glassy Zn2SiO4, reaction Zn-O + NH3 → Zn-NH2 + H-O of one molecule with one Zn-O bond, at a 1.94 Å Zn–O bond taken as representative, attacked Zn coordinated to 4 O, leaving O to 1 Si and 2 Zn at angles of 106° and 113° to the bond, FS / r²SCAN+rVV10 (remark: a learned potential made the glass; other bonds change too; the attacked bond doesn't fully break) / interatomic distance from the attacked Zn center to the leaving-group O: 2.23 Å / separation between the Zn under attack and the incoming molecule's N: 1.94 Å / N(molecule)–H(transferred) distance: 3.63 Å / internuclear distance r from the migrating H to the leaving-group O: 0.98 Å